SrCaMgTeO6 (Cm) | SevenNet-0+D3(BJ) (machine-learned potential) (remark: doubtful: the cell and its end members may not have kept one structure) | energy of mixing ΔE_mix (reference states: Sr2MgTeO6 and Ca2MgTeO6, both in space group C2/m): 9.154 meV/atom